PSG with a cation fraction P/(P + Si) of 1/9 (model Si32P4O74), one CH4 molecule by r2SCAN on r2SCAN+rVV10 geometries (remark: not checked against measurements; the glass is a bond-switching model) => solution energy at the lowest site (from the free gas, negative if bound, median over 5 cells) -0.04 eV